First-principles data

Task: estimate the r2SCAN result for Au₂Ga₆Pd (Immm).
Answer: CIELAB lightness L* 80, CIE 1976 a* coordinate 7, b* (CIELAB color) -9 and C* 11

Q: What does r²SCAN+rVV10 give for C₄H₆FKN₂O₆S (P1̄)?
A: The mean net atomic charge of F from Bader analysis is -0.67 e.